Simulation summary

Task: estimate the HSE result for a copper–sulfur defect pair (Cu_Zn–S_O) in B4 zinc(II) oxide (charge +1, spin 1, about Cs symmetry, nucleus: Zn with 3 O at 1.94 to 1.95 Å and 1 S at 2.29 Å, 3.72 Å from the atom with the most spin, mean of 2 alike) (remark: the isotropic part lacks core polarization).
Answer: isotropic ⁶⁷Zn hyperfine coupling a -3.31 MHz and axial ⁶⁷Zn hyperfine coupling b (A∥ = a + 2b) -0.53 MHz

Q: What does HSE give for Zn on Al's site next to interstitial H in wurtzite AlN (space group P63mc) (charge +1, spin 1/2, about Cs symmetry, nucleus: Zn with 1 H at 1.85 Å, 3 N at 1.89 to 2.04 Å and 2 Al at 2.62 to 2.63 Å, part of the defect, 2.04 Å from the atom with the most spin) (remark: the isotropic part lacks core polarization)?
A: The isotropic ⁶⁷Zn hyperfine coupling a is -82.8 MHz and the axial ⁶⁷Zn hyperfine coupling b (A∥ = a + 2b) is 9.37 MHz.